DFT results

At the r2SCAN level, BaMgZnAl2 [Imm2] shows an average volume of barium atoms by Bader partitioning of 27.8 Å^3, an average volume of magnesium atoms by Bader partitioning of 8.8 Å^3, an average volume of zinc atoms by Bader partitioning of 30.0 Å^3 and an average volume of aluminum atoms by Bader partitioning of 28.0 Å^3.
According to r2SCAN, CmSb₃O₉ [No. 63] has a mean atomic basin volume of curium from Bader analysis of 19.4 Å^3, an average volume of antimony atoms by Bader partitioning of 8.9 Å^3 and an average volume of oxygen atoms by Bader partitioning of 13.7 Å^3.
At the r2SCAN level, K₂CdZrO₄ [No. 10] shows an average volume of potassium atoms by Bader partitioning of 17.7 Å^3, an average volume of cadmium atoms by Bader partitioning of 15.1 Å^3, an average volume of zirconium atoms by Bader partitioning of 10.4 Å^3 and an average volume of oxygen atoms by Bader partitioning of 14.6 Å^3.
At the r2SCAN level, LaPd₂Ge [No. 62] shows an average volume of lanthanum atoms by Bader partitioning of 21.1 Å^3, an average volume of palladium atoms by Bader partitioning of 20.4 Å^3 and an average volume of germanium atoms by Bader partitioning of 17.6 Å^3.